Simulation summary

HSE06 at r²SCAN's lattice gives a C atom occupying a B lattice site neighboring H in an interstitial position in BN [F-43m, cubic] (+1 charge state, C_3v configuration) a H-N bond distance at the defect in the 96-site cell with one k-point of 1.037 Å, a H···N distance from the defect's H to the nearest acceptor it faces (96-site supercell, single k-point) of 2.035 Å and a C-H bond distance at the defect in the 96-site cell with one k-point of 1.263 Å.